Formula  Symmetry  lab value  Theory  Bulk modulus [GPa]
CsCl-type CaO  -  bulk modulus = 130 GPa (B2, 298 K, high-pressure phase, extrapolated to zero pressure, X-ray compression)  AFQMC  124
TaRh2Ni  P4/mmm  -  PET-OMat-S (machine-learned potential)  243